Simulation summary

bixbyite In2O3 (Ia-3), C on O's site next to interstitial H, charge 0, spin 1/2, about C1 symmetry, nucleus: In with 5 O at 2.14 to 2.26 Å and 1 C at 2.20 Å, 2.2 Å from the atom with the most spin; r²SCAN on HSE06 geometries (remark: this charge is never the stable one); e²Qq/h of ¹¹⁵In -273 MHz; atomic spin population (Voronoi partitioning) 0.011 electrons